Calculated properties

Crystal	System	Method	Remark	Result
first transition state in the aqueous cleavage of the Ge-Ge bond of Ge(OGeH3)(GeH3)2-GeH3 (a cluster model of germanium under its native oxide) by HF	3 further explicit waters, etchant at 1 mol/L, direct path with no adduct; at this point: Ge-F forms, Ge-Ge breaks and H transfer	B3LYP-D4/C-PCM	-	length of the Ge–Ge bond to the leaving group 3.341 Å; magnitude of the imaginary wavenumber 102 cm^-1; Ge-F distance (forming bond) 1.866 Å; angle between the forming bond and the leaving-group bond 173 deg
V_O with added S near the a-SiO2/a-InGaZnO4 interface	5.6 Å into the amorphous SiO2 from interface 1	HSE06	one site in one model	net magnetic moment (spin only) in charge state +1 1 μB; S–Si bond length, the shortest bond of the S atom, in charge state +1 2.084 Å; net atomic charge on the S atom from IAO population analysis, charge state +1 -0.17 e; peak single-atom spin from Hirshfeld population analysis, on S, in the +1 charge state 0.83 μB